Simulation summary

gas-phase dissociation HNEt2 → NEt2 + H, parent molecule: diethylamine; r2SCAN-D4//ωB97X-D3(BJ) (remark: not checked against measurements); BDE at 0 K 3.70 eV
the gas-phase dissociative ionization e⁻ + SiMe2(SiMe3) → SiMe(SiMe3)⁺ + CH3 + 2 e⁻; ωB97M-V//ωB97X-D3(BJ) (remark: not checked against measurements); thermochemical threshold Eth(0 K) 9.82 eV